Relaxed structures from a DFT study of these cases:
- an S vacancy with added F near the interface of h-BN on monolayer MoS2
- an S vacancy near the interface of h-BN on monolayer MoS2

They can include metastable forms and reference structures, such as a clean host or a free molecule. Learned potentials proposed many of the starting structures, and made any amorphous part.

A periodic cell (B126Mo26N126S51, charge -2), relaxed in r2SCAN+rVV10:
329
Lattice="11.4384 0 0 0 19.8119 0 0 0 16.3476" pbc="T T T"
S 1.675 1.092 1.445
S 9.988 1.851 1.414
S 4.727 0.342 1.514
S 6.881 2.634 1.463
S 3.815 3.391 1.5
S 0.686 4.13 1.508
S 9.084 4.925 1.48
S 5.975 5.699 1.503
S 2.891 6.429 1.534
S 11.268 7.185 1.549
S 8.195 7.955 1.544
S 5.098 8.723 1.548
S 0.301 15.566 1.536
S 8.66 16.34 1.525
S 5.599 17.121 1.537
S 2.52 17.857 1.52
S 10.875 18.583 1.455
S 7.804 19.434 1.507
S 2.024 9.477 1.56
S 10.394 10.234 1.561
S 7.314 10.999 1.56
S 4.232 11.768 1.562
S 1.16 12.527 1.562
S 9.526 13.284 1.555
S 6.449 14.055 1.556
S 3.375 14.819 1.553
Mo 11.326 0.584 2.906
Mo 8.266 1.503 3.004
Mo 2.05 2.849 3.035
Mo 10.273 3.572 3.016
Mo 7.309 4.415 3.032
Mo 9.135 18.138 3.047
Mo 5.151 2.131 3.057
Mo 4.232 5.161 3.07
Mo 1.134 5.895 3.082
Mo 9.507 6.664 3.089
Mo 6.426 7.447 3.088
Mo 3.342 8.196 3.103
Mo 0.268 8.957 3.112
Mo 8.631 9.723 3.111
Mo 5.549 10.492 3.112
Mo 2.474 11.255 3.117
Mo 10.839 12.017 3.115
Mo 7.764 12.782 3.111
Mo 4.687 13.55 3.112
Mo 1.61 14.313 3.107
Mo 9.973 15.076 3.093
Mo 6.907 15.845 3.094
Mo 3.834 16.607 3.091
Mo 0.745 17.363 3.062
Mo 6.05 18.915 3.071
Mo 2.954 19.651 3.051
S 4.713 0.362 4.62
S 1.54 1.102 4.573
S 6.953 2.663 4.62
S 3.799 3.373 4.608
S 0.626 4.039 4.578
S 9.045 4.822 4.631
S 5.994 5.656 4.618
S 2.898 6.394 4.641
S 0.289 15.609 4.646
S 8.672 16.387 4.629
S 5.606 17.144 4.64
S 2.501 17.889 4.62
S 10.864 18.733 4.576
S 7.871 19.514 4.572
S 11.265 7.154 4.652
S 8.188 7.925 4.652
S 5.105 8.7 4.656
S 2.029 9.464 4.665
S 10.392 10.23 4.667
S 7.315 10.998 4.665
S 4.236 11.769 4.668
S 1.16 12.537 4.667
S 9.527 13.305 4.66
S 6.454 14.073 4.659
S 3.374 14.84 4.657
N 6.311 0.442 7.918
B 9.034 1.385 7.939
B 6.583 1.857 7.921
N 7.945 2.328 7.94
N 5.492 2.8 7.933
B 8.217 3.743 7.941
B 5.765 4.215 7.924
N 7.127 4.687 7.929
N 4.675 5.159 7.938
B 7.399 6.101 7.937
B 4.948 6.574 7.944
B 1.68 16.008 7.942
B 10.667 16.48 7.938
N 0.591 16.952 7.94
B 8.216 16.951 7.943
B 5.765 17.423 7.938
N 9.579 17.423 7.942
B 3.314 17.896 7.943
N 7.127 17.894 7.93
N 4.676 18.367 7.934
B 9.852 18.839 7.945
B 7.401 19.31 7.918
B 4.948 19.783 7.927
N 8.763 19.781 7.944
B 2.497 0.443 7.976
B 0.047 0.914 7.977
N 3.858 0.914 7.965
N 1.408 1.386 8.011
N 10.396 1.857 7.957
B 4.13 2.329 7.957
B 1.679 2.8 8.005
N 3.041 3.272 7.992
B 10.668 3.271 7.98
N 0.59 3.743 8.018
N 9.579 4.214 7.977
B 3.313 4.686 7.965
B 0.862 5.157 7.991
N 2.224 5.63 7.983
B 9.85 5.629 7.967
N 11.211 6.101 7.983
N 8.761 6.574 7.958
B 2.497 7.044 7.964
N 6.31 7.047 7.951
B 0.045 7.516 7.965
N 3.859 7.518 7.968
N 1.407 7.989 7.968
B 9.033 7.989 7.973
B 6.582 8.461 7.996
N 10.394 8.461 7.973
B 4.132 8.932 8.001
N 7.944 8.934 8.011
B 1.681 9.403 7.977
N 5.493 9.405 8.037
N 3.043 9.876 8.012
B 10.666 9.876 7.984
N 0.591 10.348 7.981
B 8.215 10.348 8.04
N 9.577 10.82 8.023
B 3.315 11.29 8.033
B 0.863 11.762 7.984
N 2.226 12.233 8.009
B 9.849 12.235 8.011
N 11.211 12.706 7.983
N 8.759 13.178 8.039
B 2.498 13.649 7.993
B 0.045 14.121 7.957
N 3.859 14.12 8.025
N 1.408 14.592 7.955
B 9.032 14.593 7.99
B 6.582 15.064 8.013
N 10.394 15.064 7.955
B 4.131 15.536 7.982
N 7.943 15.535 7.988
N 5.493 16.006 7.985
N 3.042 16.479 7.953
B 0.863 18.368 7.955
N 2.225 18.84 7.966
N 11.213 19.311 7.975
B 5.765 10.819 8.072
N 7.127 11.291 8.088
N 4.676 11.762 8.082
B 7.398 12.706 8.07
B 4.948 13.177 8.063
N 6.309 13.649 8.075
N 2.496 0.439 11.216
B 6.309 0.439 11.217
N 0.045 0.91 11.206
B 3.858 0.91 11.219
B 1.407 1.382 11.211
N 9.032 1.382 11.205
N 6.581 1.854 11.215
B 10.394 1.854 11.207
N 4.13 2.326 11.22
B 7.943 2.325 11.212
N 1.679 2.797 11.216
B 5.492 2.797 11.221
B 3.041 3.269 11.223
N 10.666 3.269 11.212
B 0.59 3.741 11.22
N 8.215 3.741 11.22
N 5.764 4.213 11.23
B 9.577 4.212 11.222
N 3.313 4.684 11.234
B 7.126 4.684 11.231
N 0.862 5.156 11.234
B 4.675 5.156 11.239
B 2.224 5.627 11.242
N 9.85 5.628 11.238
N 7.398 6.099 11.245
B 11.211 6.099 11.243
B 8.76 6.571 11.249
B 3.041 16.478 11.247
N 10.667 16.477 11.243
B 0.59 16.949 11.239
N 8.216 16.949 11.239
N 5.764 17.421 11.238
B 9.577 17.421 11.233
N 3.313 17.892 11.234
B 7.126 17.893 11.232
N 0.862 18.364 11.224
B 4.675 18.364 11.231
B 2.224 18.836 11.224
N 9.849 18.835 11.217
N 7.398 19.307 11.218
B 11.211 19.308 11.214
N 4.947 19.779 11.221
B 8.76 19.779 11.212
N 4.947 6.571 11.252
N 2.496 7.043 11.257
B 6.309 7.042 11.256
N 0.045 7.515 11.26
B 3.858 7.514 11.261
B 1.407 7.986 11.264
N 9.033 7.986 11.263
N 6.582 8.458 11.268
B 10.395 8.458 11.267
N 4.13 8.93 11.272
B 7.944 8.929 11.27
N 1.679 9.402 11.275
B 5.492 9.401 11.273
B 3.041 9.873 11.276
N 10.667 9.873 11.276
B 0.59 10.345 11.277
N 8.216 10.345 11.277
N 5.764 10.817 11.278
B 9.577 10.817 11.277
N 3.313 11.288 11.279
B 7.126 11.288 11.277
N 0.862 11.76 11.279
B 4.675 11.76 11.278
B 2.224 12.232 11.277
N 9.85 12.232 11.277
N 7.399 12.704 11.275
B 11.211 12.704 11.275
N 4.947 13.175 11.274
B 8.76 13.176 11.273
N 2.496 13.647 11.271
B 6.309 13.647 11.271
N 0.045 14.119 11.267
B 3.858 14.119 11.268
B 1.407 14.591 11.264
N 9.033 14.591 11.263
N 6.582 15.062 11.261
B 10.394 15.063 11.258
N 4.13 15.534 11.257
B 7.943 15.535 11.255
N 1.679 16.005 11.251
B 5.492 16.006 11.252
B 0.042 0.909 14.408
N 1.403 1.38 14.396
B 9.031 1.379 14.449
N 10.391 1.851 14.387
B 1.675 2.794 14.422
B 10.663 3.265 14.422
N 0.586 3.738 14.415
N 11.208 19.306 14.445
B 2.492 0.438 14.46
N 6.306 0.437 14.517
N 3.853 0.909 14.479
B 6.579 1.851 14.509
B 4.126 2.323 14.487
N 7.941 2.322 14.475
N 5.488 2.794 14.51
N 3.036 3.266 14.457
B 8.213 3.736 14.497
B 5.761 4.208 14.536
N 9.574 4.208 14.463
B 3.308 4.679 14.508
N 7.123 4.68 14.537
B 0.858 5.15 14.487
N 4.67 5.152 14.541
N 2.219 5.624 14.511
B 9.846 5.622 14.515
N 11.207 6.095 14.517
N 8.757 6.567 14.544
B 6.578 8.455 14.535
B 4.128 8.926 14.542
N 7.939 8.928 14.528
N 5.489 9.399 14.509
N 3.038 9.87 14.545
B 8.211 10.342 14.515
B 5.761 10.814 14.486
N 9.573 10.814 14.538
B 3.311 11.285 14.529
N 7.122 11.286 14.472
N 4.672 11.757 14.48
B 9.845 12.229 14.546
B 7.394 12.701 14.483
B 4.944 13.172 14.488
N 8.755 13.172 14.511
N 6.305 13.643 14.471
N 3.855 14.114 14.515
B 9.027 14.588 14.537
B 6.577 15.059 14.507
B 4.127 15.531 14.534
N 7.938 15.53 14.52
N 5.488 16.002 14.521
N 3.038 16.474 14.547
N 0.587 16.947 14.546
B 8.212 16.947 14.534
B 5.761 17.419 14.541
N 9.574 17.419 14.524
B 3.309 17.891 14.533
N 7.122 17.89 14.533
B 0.858 18.364 14.499
N 4.671 18.362 14.534
N 2.22 18.834 14.49
B 9.847 18.834 14.486
B 7.396 19.306 14.521
B 4.943 19.778 14.522
N 8.758 19.777 14.472
B 7.395 6.095 14.553
B 4.944 6.567 14.559
B 2.492 7.037 14.556
N 6.306 7.04 14.555
B 0.041 7.509 14.563
N 3.855 7.511 14.556
N 1.403 7.982 14.57
B 9.028 7.983 14.555
N 10.39 8.455 14.567
B 1.676 9.397 14.576
B 10.662 9.87 14.572
N 0.586 10.342 14.58
B 0.859 11.757 14.577
N 2.221 12.228 14.551
N 11.207 12.7 14.574
B 2.493 13.644 14.552
B 0.041 14.117 14.58
N 1.404 14.587 14.576
N 10.389 15.059 14.566
B 1.676 16.004 14.564
B 10.663 16.476 14.553

A periodic cell (B126Mo26N126S51, charge -2), relaxed in r2SCAN+rVV10:
329
Lattice="11.4384 0 0 0 19.8119 0 0 0 16.3476" pbc="T T T"
S 10.258 1.737 1.408
S 7.164 2.511 1.435
S 8.029 19.223 1.447
S 4.969 0.206 1.5
S 1.915 0.971 1.469
S 4.134 3.277 1.476
S 1.049 4.043 1.467
S 9.427 4.755 1.501
S 6.324 5.556 1.505
S 3.231 6.317 1.527
S 0.153 7.063 1.545
S 8.521 7.815 1.546
S 8.934 16.205 1.528
S 5.843 16.966 1.532
S 2.767 17.744 1.54
S 11.142 18.547 1.514
S 5.426 8.592 1.551
S 2.338 9.356 1.56
S 10.7 10.11 1.566
S 7.622 10.866 1.565
S 4.533 11.639 1.566
S 1.449 12.41 1.57
S 9.814 13.16 1.563
S 6.733 13.918 1.558
S 3.647 14.694 1.563
S 0.57 15.472 1.554
Mo 8.493 1.212 2.9
Mo 0.157 0.623 3.014
Mo 5.44 1.995 3.028
Mo 2.375 2.762 3.023
Mo 10.813 3.404 3.002
Mo 7.637 4.241 3.031
Mo 9.352 18.02 3.045
Mo 4.566 5.037 3.058
Mo 1.477 5.78 3.079
Mo 9.843 6.522 3.082
Mo 6.754 7.308 3.09
Mo 3.667 8.076 3.102
Mo 0.584 8.832 3.112
Mo 8.944 9.588 3.115
Mo 5.859 10.362 3.116
Mo 2.773 11.133 3.12
Mo 11.132 11.893 3.121
Mo 8.055 12.652 3.116
Mo 4.971 13.421 3.118
Mo 1.884 14.199 3.118
Mo 10.248 14.955 3.104
Mo 7.176 15.711 3.093
Mo 4.091 16.482 3.102
Mo 1.004 17.271 3.086
Mo 6.3 18.762 3.052
Mo 3.211 19.537 3.066
S 4.986 0.237 4.602
S 1.866 1.049 4.619
S 7.272 2.448 4.556
S 4.133 3.253 4.596
S 1.038 3.935 4.623
S 9.445 4.638 4.572
S 6.335 5.504 4.612
S 3.238 6.274 4.636
S 0.15 7.027 4.647
S 8.937 16.26 4.632
S 5.868 17.007 4.64
S 2.763 17.779 4.64
S 11.103 18.654 4.58
S 8.102 19.35 4.576
S 8.516 7.78 4.651
S 5.43 8.566 4.657
S 2.342 9.337 4.666
S 10.699 10.1 4.669
S 7.623 10.862 4.669
S 4.537 11.637 4.672
S 1.45 12.414 4.673
S 9.812 13.177 4.668
S 6.739 13.941 4.662
S 3.651 14.712 4.665
S 0.559 15.5 4.657
B 4.858 0.008 7.92
B 2.406 0.481 7.947
N 6.221 0.479 7.934
N 3.768 0.952 7.933
B 6.493 1.894 7.938
B 4.04 2.366 7.927
N 5.403 2.838 7.929
N 2.95 3.31 7.948
B 5.675 4.252 7.926
B 3.222 4.724 7.932
N 4.585 5.197 7.92
B 4.857 6.612 7.934
N 6.219 7.084 7.949
N 10.304 15.102 7.946
B 10.577 16.518 7.936
N 0.5 16.989 7.944
B 8.126 16.99 7.944
B 5.674 17.46 7.947
N 9.488 17.461 7.943
B 3.223 17.933 7.94
N 7.036 17.932 7.943
B 0.772 18.406 7.949
N 4.585 18.404 7.932
N 2.134 18.877 7.947
B 7.31 19.348 7.938
N 8.671 0.008 7.967
B 11.394 0.952 7.971
N 1.317 1.424 7.984
B 8.943 1.423 7.966
N 10.305 1.895 7.969
N 7.854 2.366 7.977
B 1.588 2.838 7.972
B 10.576 3.309 7.989
N 0.499 3.781 8.002
B 8.126 3.78 7.975
N 9.487 4.252 8.006
N 7.037 4.724 7.956
B 0.771 5.195 7.976
N 2.133 5.668 7.954
B 9.759 5.666 7.983
B 7.309 6.139 7.952
N 11.12 6.139 7.984
N 8.67 6.611 7.972
B 2.406 7.083 7.953
N 3.768 7.556 7.958
B 11.393 7.553 7.964
N 1.317 8.027 7.97
B 8.942 8.026 7.964
B 6.491 8.499 7.981
N 10.304 8.498 7.965
B 4.04 8.971 8.005
N 7.852 8.971 7.984
B 1.59 9.442 7.995
N 5.402 9.443 8.027
N 2.952 9.914 8.038
B 10.576 9.913 7.973
N 0.5 10.385 7.997
B 8.124 10.386 8.002
N 9.486 10.857 7.988
B 0.773 11.8 8.009
B 9.759 12.272 7.985
B 7.307 12.744 8.038
N 11.121 12.743 7.987
N 8.668 13.215 8
B 2.407 13.687 8.039
B 11.394 14.159 7.969
N 1.318 14.629 7.993
B 8.941 14.631 7.966
B 6.49 15.102 8.007
B 4.04 15.573 8.008
N 7.852 15.573 7.971
B 1.589 16.046 7.964
N 5.401 16.044 7.996
N 2.951 16.516 7.974
B 9.761 18.878 7.955
N 11.122 19.349 7.975
B 5.674 10.858 8.062
B 3.224 11.329 8.067
N 7.035 11.329 8.053
N 4.585 11.8 8.1
N 2.134 12.271 8.058
B 4.857 13.216 8.08
N 6.218 13.687 8.064
N 3.768 14.158 8.066
N 4.855 0.006 11.221
B 8.668 0.007 11.212
N 2.405 0.478 11.218
B 6.217 0.478 11.216
B 3.766 0.95 11.218
N 11.392 0.95 11.207
B 1.315 1.422 11.212
N 8.94 1.422 11.203
N 6.489 1.893 11.211
B 10.302 1.893 11.206
N 4.038 2.365 11.217
B 7.851 2.365 11.208
N 1.587 2.837 11.214
B 5.4 2.836 11.217
B 2.949 3.308 11.22
N 10.575 3.309 11.209
B 0.498 3.78 11.217
N 8.123 3.78 11.214
N 5.672 4.252 11.225
B 9.485 4.252 11.218
N 3.221 4.724 11.23
B 7.034 4.723 11.226
N 0.771 5.196 11.23
B 4.583 5.195 11.234
B 2.132 5.667 11.238
N 9.758 5.667 11.233
N 7.307 6.139 11.241
B 11.12 6.139 11.24
N 4.856 6.611 11.248
B 8.669 6.61 11.245
N 10.575 16.517 11.248
B 0.498 16.989 11.244
N 8.124 16.988 11.243
N 5.673 17.46 11.241
B 9.485 17.46 11.237
N 3.222 17.932 11.238
B 7.034 17.932 11.234
N 0.771 18.403 11.229
B 4.583 18.404 11.233
B 2.132 18.875 11.227
N 9.758 18.875 11.22
N 7.306 19.347 11.219
B 11.119 19.347 11.217
N 2.405 7.082 11.253
B 6.218 7.082 11.252
B 3.766 7.554 11.257
N 11.392 7.554 11.256
B 1.315 8.025 11.261
N 8.941 8.026 11.26
N 6.49 8.497 11.265
B 10.303 8.497 11.264
N 4.039 8.969 11.27
B 7.852 8.969 11.268
N 1.587 9.441 11.273
B 5.401 9.441 11.272
B 2.949 9.912 11.275
N 10.575 9.912 11.275
B 0.498 10.384 11.277
N 8.124 10.384 11.277
N 5.673 10.856 11.278
B 9.486 10.856 11.278
N 3.222 11.328 11.28
B 7.035 11.328 11.278
N 0.77 11.799 11.28
B 4.583 11.8 11.279
B 2.132 12.271 11.279
N 9.758 12.271 11.279
N 7.307 12.743 11.278
B 11.12 12.743 11.277
N 4.856 13.215 11.277
B 8.669 13.215 11.275
N 2.404 13.687 11.275
B 6.217 13.687 11.273
B 3.766 14.159 11.272
N 11.392 14.158 11.271
B 1.315 14.63 11.268
N 8.941 14.63 11.267
N 6.49 15.102 11.264
B 10.303 15.102 11.263
N 4.039 15.574 11.262
B 7.851 15.574 11.258
N 1.587 16.045 11.256
B 5.4 16.046 11.256
B 2.949 16.517 11.252
N 8.666 0.005 14.446
B 11.388 0.949 14.422
N 1.311 1.42 14.435
B 8.939 1.42 14.412
N 10.299 1.891 14.369
N 7.849 2.362 14.422
B 10.571 3.305 14.404
N 0.493 3.778 14.426
B 8.121 3.776 14.45
N 9.482 4.249 14.423
B 4.853 0.005 14.526
B 2.4 0.478 14.495
N 6.215 0.476 14.497
N 3.762 0.948 14.507
B 6.488 1.891 14.479
B 4.035 2.363 14.508
B 1.583 2.834 14.453
N 5.397 2.834 14.499
N 2.944 3.306 14.493
B 5.67 4.248 14.523
B 3.217 4.72 14.53
N 7.032 4.72 14.499
B 0.766 5.191 14.492
N 4.58 5.192 14.55
N 2.128 5.664 14.528
B 9.754 5.661 14.494
B 7.304 6.134 14.535
N 11.115 6.135 14.509
N 8.665 6.606 14.528
B 6.486 8.495 14.548
B 4.036 8.967 14.533
N 5.397 9.439 14.516
N 2.947 9.91 14.516
B 5.669 10.854 14.497
B 3.219 11.325 14.496
N 7.03 11.326 14.51
N 4.58 11.797 14.465
N 2.13 12.268 14.508
B 7.302 12.741 14.521
B 4.852 13.212 14.477
B 2.401 13.684 14.515
N 6.213 13.684 14.488
N 3.763 14.155 14.483
N 1.312 14.626 14.549
B 6.485 15.099 14.519
B 4.035 15.57 14.515
N 7.847 15.571 14.546
N 5.396 16.042 14.514
N 2.946 16.514 14.534
B 8.12 16.987 14.543
B 5.669 17.458 14.534
N 9.482 17.459 14.537
B 3.217 17.93 14.54
N 7.031 17.93 14.522
B 0.766 18.404 14.518
N 4.58 18.401 14.536
N 2.128 18.874 14.517
B 9.755 18.875 14.486
B 7.305 19.346 14.498
N 11.116 19.346 14.459
B 4.853 6.607 14.561
B 2.401 7.078 14.556
N 6.214 7.08 14.554
B 11.388 7.549 14.558
N 3.763 7.552 14.556
N 1.312 8.023 14.559
B 8.937 8.021 14.564
N 10.299 8.494 14.574
N 7.848 8.967 14.556
B 1.585 9.438 14.554
B 10.572 9.909 14.582
N 0.496 10.382 14.564
B 8.119 10.382 14.554
N 9.482 10.854 14.575
B 0.768 11.797 14.555
B 9.754 12.269 14.577
N 11.117 12.74 14.575
N 8.664 13.212 14.557
B 11.389 14.156 14.577
B 8.936 14.628 14.57
N 10.299 15.099 14.585
B 1.584 16.043 14.553
B 10.571 16.516 14.567
N 0.495 16.987 14.553

A periodic cell (B126Mo26N126S51), relaxed in r2SCAN+rVV10:
329
Lattice="11.4384 0 0 0 19.8119 0 0 0 16.3476" pbc="T T T"
S 9.354 1.409 1.437
S 0.981 0.629 1.486
S 6.281 2.145 1.48
S 3.197 2.924 1.509
S 0.093 3.701 1.486
S 8.5 4.451 1.487
S 5.399 5.218 1.517
S 2.309 5.982 1.531
S 10.674 6.747 1.539
S 7.604 7.502 1.541
S 4.518 8.269 1.546
S 11.121 15.136 1.547
S 8.036 15.894 1.532
S 4.953 16.66 1.54
S 1.878 17.414 1.538
S 10.254 18.194 1.492
S 7.145 18.96 1.489
S 4.067 19.693 1.523
S 1.436 9.033 1.553
S 9.797 9.791 1.555
S 6.718 10.551 1.556
S 3.637 11.319 1.558
S 0.559 12.082 1.559
S 8.917 12.84 1.554
S 5.833 13.605 1.553
S 2.757 14.37 1.556
Mo 10.634 0.185 3.008
Mo 7.649 0.92 3.005
Mo 1.409 2.414 3.042
Mo 9.781 3.128 3.006
Mo 6.739 3.92 3.041
Mo 4.524 1.655 3.065
Mo 3.635 4.698 3.071
Mo 0.544 5.456 3.081
Mo 8.922 6.212 3.085
Mo 5.843 6.984 3.089
Mo 2.755 7.749 3.099
Mo 11.114 8.515 3.106
Mo 8.038 9.273 3.107
Mo 4.958 10.042 3.109
Mo 1.877 10.809 3.112
Mo 10.235 11.571 3.112
Mo 7.156 12.335 3.109
Mo 4.077 13.101 3.111
Mo 0.996 13.869 3.111
Mo 9.357 14.634 3.099
Mo 6.277 15.397 3.096
Mo 3.198 16.158 3.102
Mo 0.114 16.931 3.089
Mo 8.483 17.708 3.052
Mo 5.401 18.45 3.081
Mo 2.301 19.199 3.079
S 0.914 0.676 4.6
S 6.35 2.15 4.593
S 3.182 2.914 4.611
S 0.058 3.623 4.599
S 8.495 4.36 4.6
S 5.415 5.18 4.616
S 2.311 5.952 4.639
S 10.671 6.72 4.649
S 7.602 7.475 4.649
S 8.043 15.936 4.633
S 4.966 16.681 4.65
S 1.87 17.436 4.649
S 10.208 18.273 4.607
S 7.214 19.009 4.602
S 4.069 19.712 4.635
S 4.522 8.249 4.652
S 1.439 9.02 4.66
S 9.795 9.784 4.664
S 6.719 10.548 4.662
S 3.64 11.317 4.665
S 0.558 12.084 4.666
S 8.916 12.853 4.661
S 5.839 13.618 4.659
S 2.758 14.38 4.663
S 11.111 15.158 4.656
B 5.132 0.106 7.924
N 8.945 0.105 7.893
B 2.681 0.578 7.93
N 6.493 0.577 7.91
B 0.23 1.049 7.911
N 4.043 1.05 7.94
N 1.592 1.522 7.939
B 9.217 1.52 7.883
B 6.765 1.993 7.912
N 10.579 1.992 7.892
N 8.127 2.465 7.888
B 10.852 3.408 7.933
B 8.4 3.88 7.913
N 9.763 4.351 7.927
N 7.31 4.823 7.94
B 7.582 6.238 7.948
N 8.945 6.709 7.939
B 9.217 8.125 7.948
N 8.127 9.069 7.949
N 3.226 16.615 7.942
B 3.498 18.03 7.925
B 1.046 18.502 7.928
N 4.86 18.501 7.927
N 2.409 18.974 7.912
B 10.034 18.973 7.928
B 7.583 19.445 7.918
N 11.396 19.445 7.914
B 4.315 2.465 7.972
B 1.865 2.936 7.983
N 5.676 2.937 7.954
N 3.226 3.408 8.016
N 0.775 3.879 7.987
B 5.948 4.352 7.972
B 3.498 4.823 8.038
B 1.048 5.294 8.019
N 4.859 5.295 8.023
B 10.035 5.766 7.953
N 11.397 6.237 7.996
B 5.131 6.709 8.01
B 2.68 7.18 8.04
N 6.492 7.181 7.971
B 0.23 7.652 7.994
N 4.042 7.652 8.028
N 1.591 8.123 8.018
B 6.765 8.596 7.964
N 10.579 8.596 7.964
B 4.314 9.067 7.997
B 1.863 9.539 7.995
N 5.676 9.54 7.978
N 3.225 10.011 7.988
B 10.851 10.012 7.979
N 0.774 10.483 7.983
B 8.4 10.484 7.983
B 5.949 10.955 7.99
N 9.762 10.956 7.995
B 3.498 11.426 7.981
N 7.311 11.428 8.008
B 1.046 11.899 7.992
N 4.86 11.899 7.991
N 2.408 12.37 7.979
B 10.034 12.371 8.031
B 7.584 12.842 8.045
N 11.395 12.843 8.023
B 5.133 13.314 8.008
B 2.681 13.785 7.982
N 6.495 13.785 8.047
B 0.229 14.258 8.023
N 4.043 14.257 7.987
N 1.591 14.729 7.989
B 6.767 15.2 8.041
N 10.578 15.201 8.049
B 4.316 15.671 7.976
B 1.863 16.143 7.963
N 5.678 16.143 8
B 10.85 16.615 8.002
N 0.773 17.087 7.96
B 8.4 17.086 8.007
B 5.949 17.558 7.965
N 9.761 17.558 7.985
N 7.311 18.029 7.965
N 2.408 5.765 8.057
N 8.945 13.314 8.068
B 9.217 14.729 8.066
N 8.128 15.672 8.06
N 5.132 0.106 11.224
B 8.945 0.106 11.215
N 2.681 0.578 11.223
B 6.494 0.578 11.218
N 0.23 1.049 11.215
B 4.043 1.049 11.223
B 1.592 1.521 11.22
N 9.217 1.521 11.209
N 6.766 1.993 11.215
B 10.579 1.993 11.213
N 4.315 2.464 11.223
B 8.128 2.465 11.214
N 1.864 2.936 11.223
B 5.677 2.936 11.222
B 3.226 3.408 11.228
N 10.851 3.408 11.219
B 0.775 3.88 11.227
N 8.4 3.88 11.221
N 5.949 4.351 11.23
B 9.762 4.351 11.226
N 3.498 4.823 11.238
B 7.311 4.823 11.232
N 1.047 5.295 11.24
B 4.86 5.295 11.241
B 2.409 5.766 11.245
N 10.034 5.766 11.241
N 7.583 6.238 11.246
B 11.396 6.238 11.247
N 10.852 16.616 11.247
B 0.775 17.088 11.245
N 8.4 17.088 11.24
N 5.949 17.559 11.24
B 9.762 17.559 11.236
N 3.498 18.031 11.239
B 7.311 18.031 11.232
N 1.047 18.503 11.232
B 4.86 18.503 11.234
B 2.409 18.974 11.231
N 10.034 18.975 11.221
N 7.583 19.446 11.219
B 11.396 19.446 11.222
N 5.132 6.71 11.253
B 8.945 6.71 11.25
N 2.681 7.182 11.259
B 6.494 7.182 11.256
N 0.23 7.653 11.262
B 4.043 7.653 11.262
B 1.592 8.125 11.266
N 9.217 8.125 11.264
N 6.766 8.597 11.268
B 10.579 8.597 11.268
N 4.315 9.069 11.273
B 8.128 9.069 11.271
N 1.864 9.54 11.276
B 5.677 9.54 11.274
B 3.226 10.012 11.277
N 10.852 10.012 11.277
B 0.775 10.483 11.278
N 8.4 10.483 11.277
N 5.949 10.955 11.279
B 9.762 10.955 11.278
N 3.498 11.427 11.28
B 7.311 11.427 11.278
N 1.047 11.899 11.28
B 4.86 11.899 11.279
B 2.409 12.37 11.279
N 10.035 12.37 11.278
N 7.583 12.842 11.276
B 11.396 12.842 11.276
N 5.132 13.314 11.275
B 8.945 13.314 11.273
N 2.681 13.786 11.274
B 6.494 13.786 11.271
N 0.23 14.257 11.27
B 4.043 14.257 11.271
B 1.592 14.729 11.267
N 9.217 14.729 11.264
N 6.766 15.201 11.261
B 10.579 15.201 11.26
N 4.315 15.673 11.26
B 8.128 15.672 11.255
N 1.864 16.144 11.256
B 5.677 16.144 11.254
B 3.226 16.616 11.252
N 3.226 3.408 14.438
B 3.498 4.823 14.438
N 2.409 5.766 14.441
N 8.128 15.671 14.448
B 5.132 0.106 14.527
N 8.945 0.104 14.501
B 2.681 0.578 14.523
N 6.494 0.577 14.516
B 0.231 1.049 14.505
N 4.043 1.05 14.513
N 1.593 1.521 14.494
B 9.218 1.52 14.508
B 6.766 1.993 14.505
N 10.58 1.992 14.498
B 4.315 2.465 14.475
N 8.128 2.464 14.512
B 1.865 2.936 14.458
N 5.677 2.937 14.48
B 10.853 3.407 14.488
N 0.776 3.879 14.454
B 8.401 3.879 14.516
B 5.948 4.352 14.482
N 9.763 4.35 14.513
N 7.31 4.822 14.516
B 1.048 5.294 14.462
N 4.859 5.295 14.457
B 10.036 5.765 14.53
B 7.583 6.237 14.545
N 11.397 6.236 14.507
B 5.131 6.709 14.5
B 2.681 7.18 14.486
N 6.493 7.18 14.547
B 0.231 7.651 14.538
N 4.042 7.652 14.505
N 1.592 8.123 14.525
B 10.034 12.371 14.528
B 7.584 12.842 14.511
N 11.396 12.842 14.538
B 5.134 13.313 14.547
N 8.946 13.314 14.485
N 6.495 13.785 14.502
B 0.229 14.257 14.523
B 9.217 14.728 14.464
B 6.767 15.199 14.483
N 10.579 15.2 14.479
B 4.316 15.671 14.55
N 5.678 16.142 14.512
B 10.851 16.615 14.493
N 0.773 17.087 14.536
B 8.4 17.085 14.465
B 5.95 17.558 14.514
N 9.761 17.558 14.474
N 7.311 18.029 14.486
B 1.046 18.502 14.541
N 4.861 18.502 14.546
B 10.034 18.973 14.499
B 7.583 19.445 14.502
N 11.396 19.445 14.52
N 8.945 6.708 14.568
B 9.218 8.124 14.585
B 6.766 8.595 14.576
N 10.58 8.595 14.58
B 4.315 9.066 14.553
N 8.128 9.068 14.596
B 1.864 9.538 14.562
N 5.677 9.539 14.575
N 3.226 10.01 14.572
B 10.852 10.011 14.578
N 0.775 10.483 14.579
B 8.401 10.484 14.574
B 5.95 10.955 14.57
N 9.763 10.956 14.566
B 3.499 11.426 14.583
N 7.312 11.427 14.553
B 1.047 11.899 14.571
N 4.861 11.898 14.572
N 2.409 12.37 14.585
B 2.681 13.786 14.572
N 4.044 14.257 14.562
N 1.591 14.729 14.555
B 1.863 16.144 14.556
N 3.226 16.615 14.571
B 3.499 18.03 14.562
N 2.409 18.975 14.559
